First-principles data

crystal; system; method; remark; imaginary vibrational wavenumber of the hydrogen atom in a frozen host matrix, lowest of three modes [1/cm]; median of the three hydrogen vibration frequencies in the frozen-host approximation [1/cm]; hydrogen vibrational wavenumber in the fixed host (highest of three modes) [1/cm]
an extra H atom in amorphous Ti42C17N41; in one cell, at the highest saddle of the easiest endless path, with nearby atoms C 1.11, Ti 1.81, C 1.85 Å away; DFT (r2SCAN); a learned potential made the glass; 207; 1511; 2752